DFT results

formula & space group & case & method & remark & result & measured \\
\hline
MgCdZnO$_{3}$ & P3m1 & - & GGA-PBEsol & doubtful & directionally averaged hole effective mass (harmonic mean) 0.513 m0 & - \\
ScGa$_{3}$Al$_{2}$N$_{6}$ & P3m1 & tin replacing aluminum (Sn$_{\mathrm{Al}}$) (site 2 of 2), dopant: Sn, 25% & HSE03 & doubtful & total spin magnetic moment of the cell 0.250 μ_B; maximum local spin moment 0.054 μ_B & - \\
BN & F-43m & (110) surface, 6.4 Å film & PBE0@PBE & - & CBM depth below vacuum 3.47 eV & BN (cubic, F-43m): electron affinity = -0.3 eV \\
NbVO5 & Cm & (010) surface, 9.2 Å film & r²SCAN+D3(BJ)-ATM & - & calculated min. direct gap 2.207 eV & - \\
AuInSn$_{2}$ & P$\bar{6}$m2 & zinc replacing gold (Zn$_{\mathrm{Au}}$), dopant: Zn, 12.5% & r²SCAN & - & a 4.407 angstrom; c lattice constant 12.34 angstrom; mean dopant-site bond length (CN = 8) 2.890 angstrom; relative change in volume per atom -0.167 % & - \\
ordered Sn$_{0.5}$Si$_{0.5}$O$_{2}$ & Pmn2$_{1}$ & (100) surface plane, 4.5 Å thick layer & GGA-PBEsol & doubtful: the cell's symmetry or starting geometry may have kept it from a lower structure & valence band maximum below the vacuum level 6.81 eV & - \\
GaSBr & - & sheet & TPSS & - & valence band maximum below the vacuum level 6.34 eV & - \\
Cs3Sn2PbBr9 & P-3m1 & - & r²SCAN & - & E$_{form}$ -1.51 eV atom⁻¹ & - \\